DFT results

slab model of the orthorhombic Pca21 HfO2 (011) surface (free-standing, 8 cation layers), polar axis c, with 1 × (3 O replaced by 2 N) on each face per 37 Å² cell
functional: r²SCAN+rVV10
remark: not checked against measurements
change from the bulk in the spacing between cation layers 7 and 8 (counted from the polarization's positive face): -7.6 %

slab model of the orthorhombic Pca21 ZrO2 (101) surface (free-standing, 8 cation layers), polar axis c, with 1 × (F⁻ added on the positive face and O replaced by F on the negative face) per 37 Å² cell
functional: r²SCAN+rVV10
remark: not checked against measurements
change from the bulk in the spacing between cation layers 7 and 8 (counted from the polarization's positive face): -9.5 %

a free-standing (011) film of 8 cation layers cut from polar orthorhombic (Pca21) Hf0.5Zr0.5O2, polar axis c, Hf and Zr in alternate planes, with 2 H2O taken up on each face and 1 × (H⁺ taken off on the positive face and H⁺ added on the negative face) per 37 Å² cell
functional: r²SCAN+rVV10
remark: not checked against measurements
change from the bulk in the spacing between cation layers 7 and 8 (counted from the polarization's positive face): -4.2 %